Computed values

GGA-PBEsol run on cubic AlNi (space group Pm-3m), [001] step on the (110) surface, single-height step on vicinal (210) with 6.1 Å wide terraces, no reconstruction, PBEsol lowest-energy edge at midpoint chemical potentials, minimum coordination number 8 at Al, 0.5 extra Al atoms per repeat unit with respect to the bulk and terraces (remark: the same calculation in r2SCAN+rVV10 missed its lab check) finished: step energy per repeat unit at the midpoint of the pure-element chemical potential limits = 329 meV, step line energy at the midpoint of the chemical potential range bounded by the pure elements = 114.8 meV/Å, step energy per repeat unit under Ni-rich conditions (Δμ_Ni = 0 relative to elemental Ni) = 668 meV, step energy per repeat unit under Al-rich conditions (Δμ_Al = 0 relative to elemental Al) = -11 meV
GGA-PBEsol run on hexagonal Ru (space group P6_3/mmc), step along the [-12-10] direction, of the type produced by an offcut toward (0001), on the (10-11)-oriented surface, single-height step modelled by the stepped (10-12) surface without reconstruction, terraces 6.0 Å across ending in two closely spaced planes, edge termination ranked second in stability by PBEsol, whose most undercoordinated atom is 7-coordinate Ru (remark: the same calculation in r2SCAN+rVV10 missed its lab check; depends on the convention for the terraces' area, here their perpendicular projection) finished: formation energy per step-edge period = 474 meV, step line energy = 176.5 meV/Å
RPBE on rescaled PBEsol geometries run on cubic TiN (space group Fm-3m), [011] step on the (100) surface, single-height step on vicinal (3 -1 1) with 4.5 Å wide terraces, no reconstruction, PBEsol lowest-energy edge at midpoint chemical potentials, minimum coordination number 3 at N, 0.5 extra N atoms per repeat unit with respect to the bulk and terraces (remark: the same calculation in r2SCAN+rVV10 missed its lab check) finished: step energy per repeat unit at the midpoint of the pure-element chemical potential limits = 961 meV, step line energy at the midpoint of the chemical potential range bounded by the pure elements = 317.5 meV/Å, step energy per repeat unit under Ti-rich conditions (Δμ_Ti = 0 relative to elemental Ti) = 1728 meV, step energy per repeat unit under N-rich conditions (Δμ_N = 0 relative to elemental N) = 194 meV
RPBE on rescaled PBEsol geometries run on NiSi2, open step edge parallel to [11-2] between (111) terraces, CaF2 type, unreconstructed, intact Si-Ni-Si terrace layer, step height 1 layer, vicinal plane (132), terrace width 7.6 Å, 3rd lowest-energy edge (PBEsol, midpoint μ), min. CN = 4 at Ni, ΔN_Si = −1 per period vs. bulk + terraces (remark: the same calculation in r2SCAN+rVV10 missed its lab check) finished: step energy per repeat unit at the midpoint of the pure-element chemical potential limits = 965 meV, step line energy at the midpoint of the chemical potential range bounded by the pure elements = 143.9 meV/Å, step energy per repeat unit under Ni-rich conditions (Δμ_Ni = 0 relative to elemental Ni) = 731 meV, step energy per repeat unit under Si-rich conditions (Δμ_Si = 0 relative to elemental Si) = 1199 meV
GGA-PBEsol run on WSi2, [1-10] step on the (110) surface, C11b structure, unreconstructed, one layer high, from the vicinal (3 3 -2) surface with terraces 11.7 Å wide, lowest-energy edge termination in PBEsol at midway chemical potentials, whose least coordinated atom is Si with 5 neighbours, with 1 more Si atom per period than the crystal and its terraces would have (remark: the same calculation in r2SCAN+rVV10 missed its lab check; not converged with the slab's thickness or the k-mesh; the unreconstructed terrace may be unstable against steps) finished: step energy per repeat unit at the midpoint of the pure-element chemical potential limits = -110 meV, step line energy at the midpoint of the chemical potential range bounded by the pure elements = -24.3 meV/Å, step energy per repeat unit under W-rich conditions (Δμ_W = 0 relative to elemental W) = 225 meV, step energy per repeat unit under Si-rich conditions (Δμ_Si = 0 relative to elemental Si) = -445 meV
LDA on rescaled PBEsol geometries run on cubic Mo (space group Im-3m), [001] step on the (110) surface, obtained from the unreconstructed stepped (210) surface with single-layer steps and 6.6 Å terraces (remark: the same calculation in r2SCAN+rVV10 missed its lab check) finished: formation energy per step-edge period = 700 meV, step line energy = 224.8 meV/Å
RPBE on rescaled PBEsol geometries run on cubic AlRu (space group Pm-3m), [1-11] step on the (110) surface, obtained from the unreconstructed stepped (6 5 -1) surface with single-layer steps and 13.4 Å terraces (remark: the same calculation in r2SCAN+rVV10 missed its lab check) finished: formation energy per step-edge period = 724 meV, step line energy = 138.5 meV/Å
GGA-PBEsol run on cubic Rh (space group Fm-3m), [011] step on the (100) surface, obtained from the unreconstructed stepped (7 -1 1) surface with single-layer steps and 9.3 Å terraces (remark: the same calculation in r2SCAN+rVV10 missed its lab check) finished: formation energy per step-edge period = 224 meV, step line energy = 83.8 meV/Å
RPBE on rescaled PBEsol geometries run on MoSi2, [3-31] step on the (110) surface, C11b structure, unreconstructed, one layer high, from the vicinal (3 2 -3) surface with terraces 5.6 Å wide (remark: the same calculation in r2SCAN+rVV10 missed its lab check) finished: formation energy per step-edge period = 947 meV, step line energy = 119.7 meV/Å
RPBE on rescaled PBEsol geometries run on CoSi2, open step edge parallel to [11-2] between (111) terraces, C1 (fluorite) structure, non-reconstructed stepped (375) surface, whole Si-Co-Si sandwich outermost, one-layer steps between 9.4 Å terraces, energetically most favourable edge in PBEsol halfway between the chemical potential limits, edge coordination down to 5 at Si, surplus of 1 Si per step period over crystal and terraces (remark: the same calculation in r2SCAN+rVV10 missed its lab check) finished: step energy per repeat unit at the midpoint of the pure-element chemical potential limits = 1204 meV, step line energy at the midpoint of the chemical potential range bounded by the pure elements = 182.5 meV/Å, step energy per repeat unit under Co-rich conditions (Δμ_Co = 0 relative to elemental Co) = 1522 meV, step energy per repeat unit under Si-rich conditions (Δμ_Si = 0 relative to elemental Si) = 886 meV
r2SCAN+rVV10 on rescaled PBEsol geometries run on cubic Cu (space group Fm-3m), [1-12] step on the (110) surface, obtained from the unreconstructed stepped (11 9 -1) surface with single-layer steps and 10.3 Å terraces (remark: this method missed its lab check) finished: formation energy per step-edge period = 190 meV, step line energy = 43.3 meV/Å
r2SCAN+rVV10 on rescaled PBEsol geometries run on W (space group Im-3m), step along [001] on the (110) surface, unreconstructed, one layer high, from the vicinal (310) surface with terraces 4.5 Å wide (remark: this method missed its lab check) finished: formation energy per step-edge period = 960 meV, step line energy = 303.0 meV/Å
RPBE on rescaled PBEsol geometries run on hexagonal Co (space group P6_3/mmc), A-B-A-B sequence of close-packed steps on the (0001)-oriented surface, non-reconstructed (01-18) vicinal with single-height steps separating terraces of width 8.5 Å, per-step average over the alternating pair (remark: the same calculation in r2SCAN+rVV10 missed its lab check) finished: formation energy per step-edge period = 389 meV, step line energy = 154.5 meV/Å
RPBE on rescaled PBEsol geometries run on Al (space group Fm-3m), B step (close-packed, with a triangular microfacet) on the (111) surface, unreconstructed, one layer high, from the vicinal (775) surface with terraces 15.6 Å wide (remark: the same calculation in r2SCAN+rVV10 missed its lab check) finished: formation energy per step-edge period = 218 meV, step line energy = 75.9 meV/Å